Calculated properties

gas-phase ligand-exchange reaction TaH(CH3)2Cl2 + SiH4 → TaH2(CH3)Cl2 + SiH3CH3 | ωB97X-D3(BJ) | Ta-H distance (new bond in the first product): 1.75 Å | Ta-H Mayer bond order (new bond in the first product): 0.99 | Hirshfeld charge on the Ta in the first product: 0.59 e | Si-C distance (new bond in the second product): 1.87 Å | Si-C Mayer bond order (new bond in the second product): 1.10 | Hirshfeld charge on the Si in the second product: 0.31 e